Calculations on a Ga atom (bonded to 5 O; 3.07 Å from the defect) at interstitial H (charge +1; as a hydroxyl; nearest metals Ga at 2.4 Å, In at 2.6 Å, In at 2.8 Å, Zn at 2.9 Å and Ga at 3.1 Å) in amorphous InGaZnO4 cooled from the melt at 270 K/ps with r2SCAN (remark: not checked against measurements; a learned potential made the glass; without the cell's charged background, about 0.2 eV higher per unit of positive charge; with the core hole its sign may differ) yield a Ga 1s XPS binding energy shift (initial-state approximation) referenced to the mean of all Ga sites in the defect-free film of -0.37 eV and an initial-state contribution to the Ga 1s binding energy shift, referenced to the same atom with no defect present of 0.10 eV.